Calculated properties

We ran r2SCAN+D4 on Sb2Se2Te (R3m) and found that its calculated Eg^dir is 0.555 eV. We ran rev-vdW-DF2 on MgAu2F12 (P-4m2) (at 1 gigapascals) and found that its volume is 14.9 Å³/atom. We ran HSE06 on Cd6S2SeTe3 (P3m1) ((10-10) plane strained biaxially by -2.4%, remaining dimensions unchanged) and found that its average nearest-neighbor distance ⟨dNN⟩ is 2.624 Å, its minimum first-shell distance around Te is 2.745 Å and its distance from tellurium to the furthest atom in its first coordination sphere is 2.788 Å. When Yb6O6SeS2 (P-31m) is calculated with r²SCAN (remark: 4f levels left out), the isotropic shear modulus μ (Hill approximation) is 77.10 GPa, the VRH-averaged elastic modulus E is 194.9 GPa, the C11 is 233.1 GPa, the C12 is 99.04 GPa and the C13 is 84.90 GPa. When Sr2GaP2O8F2 (P2_1/c) (+1.5% (001) biaxial strain) is calculated with r²SCAN (remark: without LO-TO splitting), the ω_max(Γ) is 1059 cm-1. When ordered MgHf0.5Zr0.5N2 (P2/m) (+2% (001) biaxial strain) is calculated with rev-vdW-DF2, the conduction-band effective mass is 0.39 m_e. We ran PBEsol on RbHg4Bi3 (P4/mmm) and found that its calculated band gap Eg is 0.00 eV. When Mg2CuInSe4 (P1) (P1 order with 50% unlike pairs) is calculated with MACE-MPA-0 (machine-learned potential), the total energy with respect to the Cm configuration with 46% unlike-atom pairs is 11.16 meV atom⁻¹.